Formula & Symmetry & System & Theory & Remark & Result \\
\hline
wurtzite Al0.75Sc0.25N with P on 4.17% of the anion sites & - & stress-free, one quasi-random Al36Sc12P2N46 cell & r2SCAN meta-GGA & not checked against measurements & lattice constant a 3.256 Å; lattice parameter c 5.044 Å \\
gaseous MnI3 & - & name: manganese triiodide & ωB97M-V//ωB97X-D3(BJ) & not checked against measurements; spin-contaminated; lacks the spin-orbit correction & vertical ionization potential 9.23 eV \\
NbPS & Immm & r²SCAN geometry, a < b < c setting & LAK + Boltzmann transport with a constant mean free path & not checked against measurements & three-axis-averaged transverse orbital Δρ/ρ(0) at Bℓ = 100 T nm (ℓ the mean free path) 1.2 %; three-axis-averaged transverse orbital Δρ/ρ(0) at Bℓ = 1000 T nm (ℓ the mean free path) 43 %; longitudinal orbital magnetoresistance Δρ/ρ at Bℓ = 100 T nm, averaged over three axes 0.37 %; longitudinal orbital magnetoresistance Δρ/ρ at Bℓ = 1000 T nm, averaged over three axes 9.7 % \\
the reaction SiHF2* → SiHF* + F* on Ru/Si-terminated CsCl-type RuSi(110) & - & - & rev-vdW-DF2 & - & d(F–Si) at the transition state for the bond being cleaved 2.75 Å; imaginary frequency of the transition state (magnitude, rigid slab) 51 1/cm; Bader charge on the adsorbate in the transition state (net) -0.43 e; ZPE(TS) − ZPE(reactant state) -0.01 eV \\
bare Si0.5Ge0.5(100), with buckled dimers (p(2×2)) & - & Al atom (in C4H10Al; bonded to 2 C, and to Ge of the surface) of reacted AlEt3 (split into C4H10Al (on Ge) and C2H5 (on Si)), coverage 0.82 per nm² & PBEsol ΔSCF on r²SCAN+rVV10 geometries & its lab check passed, but had no case like this; one random arrangement of the alloy; its calibration, in a metal, may not carry over; other products may be lower & binding energy Eb of the aluminum 2p3/2 level with respect to the vacuum level of the surface without adsorbates (calibrated to one measured line) 77.88 eV \\
Ni-doped polar orthorhombic Hf0.5Zr0.5O2 (Pca2₁) with Ni on 9.38% of cation sites and charge-compensating vacancies on 4.69% of O sites & - & zero stress, one Zr15Hf14Ni3O61 special quasirandom structure (SQS) & GGA-PBEsol & not checked against measurements; the gap is narrow, which makes responses unsure & K_VRH 187 GPa; polycrystalline shear modulus in the Hill approximation 80 GPa \\
short-circuited TiN(111)/Al0.67Sc0.33N(0001)/TiN(111) capacitor with a wurtzite film and Ti-terminated electrodes & - & 8 cation planes thick, ordered alloy with zigzag chains of the rarer cation, rock-salt TiN strained to fit the film, abrupt single-domain model, with 1 N added for each outermost cation at its top interface, at the top electrode & PBEsol on r²SCAN+rVV10 geometries & the same calculation in r2SCAN+rVV10 missed its lab check; the electrode is strained by up to 5.6%; an electrode reconstructed; includes any change in the interface's bonding & ferroelectric modulation of the electron barrier height (polarisation away from minus towards the electrode) 0.05 eV \\
aqueous oxidation of the Si-Si bond of SiH3-SiH3 (a cluster model of silicon) by HO2⁻ & - & 1 M etchant, +3 explicit H2O, multi-step oxidation & PBE0-D3(BJ)/SMD//B3LYP-D4 & this method missed its lab check & Δ‡G at 25 °C (greatest increase from the reactants or any preceding local minimum) 45.0 kJ mol⁻¹; decadic logarithm of the Eyring–Polanyi rate per bond in s⁻¹ at 25 °C with etchant at 1 mol dm⁻³ 4.9 \\
AlN (wurtzite), B content 25% of cation sites & - & zero stress, one Al36B12N48 special quasirandom structure (SQS) & r2SCAN meta-GGA & not checked against measurements & lattice constant a 2.976 Å; lattice parameter c 4.807 Å \\
clean ruthenium (0001) surface & - & HfCl4 adsorbed on a full inhibitor layer of acetylacetone (enol) (bound by Hacac → C5H7O2* + ½ H2; 2.5 per nm²), less one molecule per cell,, 1.57 nm² of surface per supercell & transition-state theory on rev-vdW-DF2//r²SCAN+rVV10 & not checked against measurements; with estimated vibrations & Arrhenius activation energy Ea,des for desorption of the intact molecule, T = 250 °C 1.22 eV; log10[k_des,mol (s⁻¹)] at 150 °C 3.0; log10[k_des,mol (s⁻¹)] at 250 °C 5.8; log10[k_des,mol (s⁻¹)] at 350 °C 7.7 \\
the reaction H2* + Cl* → HCl* + H* on Si-terminated MnP-type RhSi(011) (axes b < a < c) & - & - & r²SCAN+rVV10//rev-vdW-DF2 & the same calculation in rev-vdW-DF2 missed its lab check & activation barrier with respect to the separately adsorbed reactants 1.01 eV \\
amorphous indium gallium zinc oxide with an atomic ratio of In:Ga:Zn = 2:2:1 & - & Ga atom (bonded to 4 O at 1.85 to 1.90 Å) (the higher in coupling of 2 such), sample 7, generated by quenching, no defect introduced & LAK on r²SCAN geometries & such values missed their lab check; a learned potential made the glass & ⁷¹Ga NMR quadrupolar coupling parameter C_Q 13.8 MHz \\
EtSH adsorbed on dried amorphous SiO2, with strained, exposed Si and 1.4 free OH per nm² & - & 0.69 intact molecules per nm² & rev-vdW-DF2//r²SCAN+rVV10 & the same calculation in r2SCAN+rVV10 missed its lab check; one small patch, and a learned potential made the glass; the surface is metastable, as it has a lower form; at best metastable, as a reacted form is lower in r2SCAN+rVV10 & adsorption energy E_ads (negative = exothermic) -0.95 eV \\
gas-phase dissociation Cu(OMe) → Cu + OCH3 & - & - & B2GP-PLYP-D3(BJ)//ωB97X-D3(BJ) & not checked against measurements & 0 K bond dissociation energy 2.50 eV \\
Al(CH3)2Cl* + ScBr3* → Al(CH3)2BrCl* + ScBr2* on Al3Sc(111) (Al/Sc termination) & - & - & r²SCAN+rVV10//rev-vdW-DF2 & this method puts whole depositions too far uphill & reaction energy with each species adsorbed separately 1.14 eV \\
the gas-phase oxygen transfer VOCl3 + CO → VCl3 + CO2 & - & - & ωB97X-D3(BJ) & spin-contaminated & transition-state entropy at 298 K and 1 bar (relative to the separated reactants, singlet path) -121.4 J/(mol K); zero-point contribution to the transition-state enthalpy (relative to the separated reactants, singlet path) -0.5 kJ/mol \\
the gas-phase dissociative ionization e⁻ + In(allyl)Me2 → In(allyl)Me + CH3⁺ + 2 e⁻ & - & - & r²SCAN-D4//ωB97X-D3(BJ) & not checked against measurements & 0 K thermochemical limit for the reaction 12.50 eV \\
amorphous indium-gallium oxide (2:1 In:Ga) & - & O atom (bonded to 3 In and 1 Ga; 2.64 Å from the defect) at an O vacancy holding two H (charge +2; as one H on metal and a hydroxyl; the missing O was bonded to 4 In; nearest metals In at 2.1 Å, In at 2.2 Å, In at 2.3 Å, In at 2.6 Å and In at 3.6 Å) & LAK on r²SCAN geometries & such values missed their lab check; a learned potential made the glass & C_Q (e²qQ/h) of ¹⁷O 1.76 MHz \\
low-density amorphous InGaZnO4 (5.53 g/cm³) & - & Zn atom (bonded to 4 O at 1.94 to 1.98 Å), sample 6, generated by quenching, no defect introduced & r²SCAN with semicore states & such values missed their lab check; a learned potential made the glass & C_Q(⁶⁷Zn) -8.3 MHz \\
antipolar orthorhombic (Pbca) HfO2 with Lu on 6.25% of the cation sites and Ta on 6.25% of the cation sites & - & stress-free, one quasi-random Hf28Lu2Ta2O64 cell & r2SCAN meta-GGA & not checked against measurements & calculated VBM–CBM gap (counting any defect levels) 4.2 eV \\
amorphous indium-gallium oxide (1:2 In:Ga) & - & In atom (bonded to 5 O; to 6 O without the defect; 2.44 Å from the defect) at an O vacancy holding one H (charge +1; as H on metal; the missing O was bonded to 2 In and 1 Ga; nearest metals Ga at 1.9 Å, In at 2.2 Å, In at 2.4 Å, Ga at 3.0 Å and Ga at 3.4 Å) & HSE06 on r²SCAN geometries & such values missed their lab check, which had only other elements; a learned potential made the glass & ¹¹⁵In NQCC (C_Q) -124 MHz \\
F/Ir(111) with 5.2 F atoms nm⁻² adsorbed on the originally clean surface & - & periodic surface cell, 0.76 nm² in area & r²SCAN+rVV10 & - & mean Bader charge before modification of surface Ir bonded to 1 F of the added atoms -0.07 e; final-state mean Bader charge of surface iridium bonded to 1 added F 0.38 e; starting mean length of the surviving Ir–Ir back bonds at surface Ir to which 1 added F will be bonded 2.699 Å; mean bond distance from surface Ir carrying 1 added F to its back-bonded Ir neighbors, intact bonds, after modification 2.717 Å \\
RuAl & Pm-3m & Ag on Al's site & r2SCAN meta-GGA & - & defect relaxation volume (216-site supercell) 4.5 Å3; shortest defect–Ru distance 2.62 Å; Bader charge of the Ag defect atom -0.17 e \\
amorphous Si3N4 with 4.3 NH2 and 4.3 NH per nm² & - & reaction N-H* + Hf(MeCp)2Me(OMe) → N-Hf(MeCp)2(OMe)* + CH4 (Hf(MeCp)2Me(OMe) = methoxo(methyl)bis(methylcyclopentadienyl)hafnium) at a full inhibitor layer of butanal (bound by butanal → C4H8O*; 0.9 per nm²), 1.16 nm² cell & r²SCAN+rVV10 & not checked against measurements; its edge-sharing tetrahedra may be unusually reactive; one patch of a glass that a learned potential made; the slab has a lower form & ETS relative to the separated reactants -0.03 eV; activation barrier from the adsorbed state 1.04 eV; change in transition-state energy on inhibition, inhibited minus uninhibited, most favourable site on each surface -0.05 eV; reaction energy from the separated reactants to the adsorbed products -1.86 eV; ΔE_rxn (separated reactants → separated products) -1.76 eV \\
WC & P-6m2 & vacancy-mediated Ag diffusion, at a C lattice site with a paired C vacancy, rich limits bounded by the pure elements or by spontaneously forming vacancies, no competing compounds included & PBEsol on r²SCAN geometries & the same calculation in r2SCAN missed its lab check; an upper bound; diffusion in real samples may be far faster & activation energy of diffusion with equilibrium vacancies, W-rich 4.93 eV; activation energy of diffusion with equilibrium vacancies, C-rich 5.42 eV \\
the gas-phase dissociative electron attachment e⁻ + SiFClBr2 → SiClBr2⁻ + F & - & - & ωB97M-V//ωB97X-D3(BJ) & not checked against measurements & 0 K thermochemical limit for the reaction 3.34 eV \\
gaseous InMe2I & - & name: iododimethylindium & ωB97X-D3(BJ) & - & Hirshfeld charge of the indium atom 0.57 e; Hirshfeld partial charge on each Me ligand -0.16 e; Hirshfeld charge of the iodine atom -0.26 e \\
(Gd, Nb):ZrO2, antipolar orthorhombic Pbca, Gd/(all cations) = 6.25%, Nb/(all cations) = 6.25% & - & zero stress, one Zr28Gd2Nb2O64 special quasirandom structure (SQS) & r²SCAN+rVV10 & not checked against measurements & shortest lattice parameter of the pseudocubic cell 5.046 Å; second-longest pseudocubic lattice parameter 5.097 Å; max(apc, bpc, cpc) 5.267 Å \\
a stack of amorphous HfO2 on amorphous In3GaZn2O8 & - & interface 2 & HSE06 hybrid DFT & one small model of the interface; this method missed its lab check & ΔEV, EV(a-In3GaZn2O8) − EV(a-HfO2) -0.04 eV; conduction band offset, EC(a-HfO2) − EC(a-In3GaZn2O8) 3.33 eV \\
Si substituting for Ni at the coincidence interface of Si-terminated NiSi2(111) with Si-terminated 3C-SiC(111) & - & one antisite atom per 1.13 nm², 9:13 coincidence of surface cells, 13.9° rotation, SiC strained by 2.9% and 2.9% & r2SCAN meta-GGA & not checked against measurements; an idealized interface, with no sites tried inside the SiC; the conductor would break within itself first & free-surface segregation energy of an antisite atom in NiSi2, segregated to the NiSi2 fracture surface (negative if bound) -0.95 eV \\
regular O atom near the amorphous Al2O3/bixbyite In2O3(001) interface & - & 1.9 Å into the amorphous Al2O3 from interface 2, total charge +1, reaction: O-H → H on another O, sought towards the channel's middle & r²SCAN + transition-state theory with a kT/h prefactor & one path at one site in one model; not checked against measurements & log10 of the backward rate constant in s⁻¹, including ZPE correction, at 125 °C 4.9; log10 of the backward rate constant in s⁻¹, including ZPE correction, at 400 °C 8.4 \\
CaF2 & Fm-3m & F-site Si (Si_{F}) & r2SCAN meta-GGA & - & minimum Si–Ca interatomic distance in charge state -2 2.55 Å; Δr(Si) from the lattice site, q = -2 1.03 Å; minimum Si–Ca interatomic distance in charge state -3 2.63 Å; Δr(Si) from the lattice site, q = -3 1.05 Å \\